r2SCAN shifted to the HSE06 gap predicts that orthorhombic perovskite barium hafnium sulfide has a RI (long-wavelength limit) of 2.69, a high-frequency dielectric constant of 7.24, an index of refraction n for 589 nm light of 3.15, a static electronic birefringence of 0.007, a birefringence (λ = 589 nm) of 0.025 and a direct optical absorption onset E_onset at 1 μm⁻¹ of 2.16 eV.
r2SCAN predicts that BaHgF4 in C2/c has a NN Hg–F separation of 2.11 Å and a NN Ba–F separation of 2.64 Å.
r2SCAN+U+rVV10 predicts that Cs3KCo2Cl8 in P-3m1 has a heat of formation of -1.8 eV/atom.
r2SCAN gives UMn2Ge2 in I4/mmm a R(450 nm) of 44 %, a R(550 nm) of 47 %, a R(633 nm) of 48 % and a R(650 nm) of 48 %.
r2SCAN predicts that Co2Ni in Cmcm has a cell volume per atom of 11 Å^3/atom.
r2SCAN predicts that Cu2PdAl in F-43m has an electron occupation of the 3d subshell per copper atom of 9.8, an occupied Cu 3d band centre relative to E_F of -3.14 eV, an electron occupation of the 4d subshell per palladium atom of 9.4, an occupied Pd 4d band centre relative to E_F of -3.82 eV, an electron occupation of the 3p subshell per aluminum atom of 2.6 and an occupied Al 3p band centre relative to E_F of -3.84 eV.
r2SCAN+rVV10 gives Tl2HfSe3 in P21/m a ⟨V_Bader⟩(Tl) of 30.1 Å³, a ⟨V_Bader⟩(Hf) of 13.6 Å³ and a ⟨V_Bader⟩(Se) of 30.9 Å³.
r2SCAN predicts that Y4NiRh3 in Pmmm has a plasma frequency ω_p of 4.62 eV, a square root of the mean-square Fermi velocity of 5.53 ×10⁵ m/s, a resistivity–mean free path product (ρλ) of 14.0 ×10⁻¹⁶ Ω m², a lowest free-carrier plasma energy of 3.77 eV, a largest intraband plasma frequency of 5.15 eV and a resistivity–mean free path product along the best axis of 11.6 ×10⁻¹⁶ Ω m².
r2SCAN+rVV10 predicts that C16H13NO2 in P-1 has a NN C–H separation of 1.08 Å, a NN C–N separation of 1.29 Å, a NN C–O separation of 1.36 Å and a first-neighbor distance r(C–C) of 1.37 Å.
r2SCAN with spin–orbit coupling predicts that Al2O3 in R3m has a valence-band spin splitting of 0.00 meV and a conduction-band spin splitting Δ_c of 0.00 meV.
r2SCAN+U gives Mn6O11F in C2 a compression modulus of 217 GPa.
r2SCAN+U predicts that TlBaCeBr6 in P-31c has a heat of formation of -2.0 eV/atom.